| crystal | space group | case | theory | remark | result |
|---|---|---|---|---|---|
| ZrW3 | Immm | - | EAM (force field) | - | wavenumber of the lowest-lying optical phonon at the Brillouin zone centre (negative if imaginary) 111.2 1/cm |
| hexagonal V4AuAlGe2 | P-6m2, No. 187 | - | MACE-MPA-0 (machine-learned potential) | without LO-TO splitting | ω_max(Γ) 340 1/cm |
| orthorhombic Al5N3PAs | Imm2, No. 44 | +1% biaxial strain in the (010) plane, other dimensions held | PET-OMat-S (machine-learned potential) | - | strain-induced change in total energy 2.586 meV per atom; mean in-plane stress σ∥ (positive = tensile) 2.757 GPa |
| MnAu14Sn | P4/mmm | - | DFT (r2SCAN) | - | average DOS within approximately ±0.4 eV of the Fermi level 0.331 states/eV per atom; DOS spin polarization near EF -2.91 %; maximum local spin moment 4.488 Bohr magnetons |
| hexagonal Hf4PbC2Se | P-6m2, No. 187 | - | DFT (PBEsol) | - | E_form -0.98 eV atom⁻¹ |
| Mg3ZnSe3Te | Pm | - | HISS | - | theoretical minimum vertical band gap 3.263 eV |
| tetragonal Ba4Hf3O10 | I4/mmm, No. 139 | -2% uniaxial strain along [001] | DFT (PBEsol) | - | average volume per atom 14.9 Å3/atom |
| rhombohedral In6GaSb7 | R3, No. 146 | - | hybrid DFT (HSE06) | - | E_form -0.23 eV atom⁻¹ |
| orthorhombic Cu2GaBSe4 | Ama2, No. 40 | - | DFT (PBEsol) | - | E_form -0.25 eV atom⁻¹ |
| orthorhombic Mg2Cd2ZnTe5 | Imm2, No. 44 | - | DFT (r2SCAN) | - | harmonic mean of the directional hole effective masses 0.337 m0; optical transition energy (median) 4.999 eV |
| rhombohedral Bi4Se3Te3 | R3m, No. 160 | - | hybrid DFT (HSE06) | - | theoretical minimum vertical band gap 0.605 eV |
| trigonal Re3S2Se2Te2 | P3m1, No. 156 | - | rev-vdW-DF2 | - | E_form -0.05 eV atom⁻¹ |